Calculated properties

tetragonal Hf3ZrO8 (space group I-42m), neutral missing Hf atom (site 2 of 2), 24-atom simulation cell, with respect to the elemental phases; LAK (remark: doubtful: it includes the strain energy of another functional's geometry); defect formation energy: 17.29 eV
ecandrewsite (ZnTiO3); MACE-MPA-0 (machine-learned potential); volume: 10.7 Å³ per atom
tetragonal scheelite BiVO4 (space group I41/a), (001) surface, 5.8 Å film; PBEsol; electron affinity: 4.68 eV
monoclinic HfZr2Si3N8 (space group Pm); PBEsol; mean electronic relative permittivity: 6.323; long-wavelength refractive index (mean over directions): 2.514
orthorhombic SiO2 (space group Ima2), N dopant on an O site (site 3 of 3), 12.5% N doping; PBEsol; net spin moment of the cell: 1 μB; largest spin moment on one atom: 0.501 μB
Ba2ZrTaO6 (space group Cmmm), K substituting for Ba, 1 in 6; vdW-DF-C09; density of states within about 0.4 eV of the Fermi level: 0.156 states/eV per atom
1T-HfSe2, 2D sheet, 1L nanosheet; LDA; mean electron mass: 0.31 electron masses
rhombohedral MgSnN2(11-20) surface (space group R3m), 3.4 Å thick layer; HSE06; ionization potential: 6.11 eV
WS2, neutral S-on-W antisite in a sheet, supercell of 36 atoms; PBE; ionization potential: 5.21 eV
NbTi3Si4 (space group Pmmm); PBE; density of states within about 0.4 eV of the Fermi level: 0.600 states/eV per atom
MgTe, film with its surfaces parallel to the (11-20) planes, thickness ~9 Å, S replacing the outermost Te atoms; HSE06; ionization potential: 6.62 eV
trigonal TaNbN (space group P31m), O dopant on a N site (site 1 of 2), 1-in-9 replacement; MACE-MPA-0 (machine-learned potential); substitution energy: -0.13 eV
Cs2O, film with its surfaces parallel to the (11-20) planes, thickness ~8 Å, K replacing the outermost Cs atoms; PBE; mean distance to the nearest neighbour: 2.539 Å; height between the outermost atoms: 6.400 Å; distance from a replaced site to the nearest atom of the rest of the film: 2.432 Å
cubic AlSb(110) surface (space group F-43m), 11.0 Å thick layer; PET-OMAD-S (machine-learned potential); surface energy: 0.61 J/m²
Hf2Te3S3, 2D sheet; r2SCAN (remark: doubtful); work function: 4.86 eV
rhombohedral PtTe (space group R-3m), 2D sheet, 1L nanosheet; rev-vdW-DF2; mean distance to the nearest neighbour: 2.616 Å; height between the outermost atoms: 4.079 Å; lattice constant a: 3.941 Å
2H-WTe2, neutral W-on-Te antisite, biaxially strained by +2.4% in the (0001) plane, cell of 24 atoms; rev-vdW-DF2 (remark: doubtful); net spin moment of the cell: 0.152 μB; largest spin moment on one atom: 0.029 μB
Si2CGe (space group Cm), (010) surface, 6.8 Å film; LDA; calculated smallest direct gap: 0.430 eV
β-H2CoO2; rev-vdW-DF2; volume: 7.7 Å³ per atom
tetragonal MgGePb2N4 (space group I-4), In dopant on a Ge site, 1-in-4 replacement; PBE+D3 (remark: doubtful: the cell isn't fully relaxed); density of states within about 0.4 eV of the Fermi level: 0.240 states/eV per atom
Pd5InP (space group P4/mmm), As substituting for P, 1 in 4; r2SCAN; density of states within about 0.4 eV of the Fermi level: 0.207 states/eV per atom
rhombohedral Hg2SeTe(11-20) surface (space group R3m), 4.5 Å thick layer; HSEsol; calculated band gap: 1.90 eV
Ta3NbC4 (space group P4/mmm), neutral Ta vacancy (site 2 of 2), 32-atom cell; PBE; mean outward shift of the defect site's first shell of neighbours: 0.031 Å; largest shift of a host atom: 0.086 Å
monoclinic NbWS2Se2 (space group Pm), P dopant on a S site (site 1 of 4), 12.5% P doping; r²SCAN+rVV10; density of states within about 0.4 eV of the Fermi level: 0.475 states/eV per atom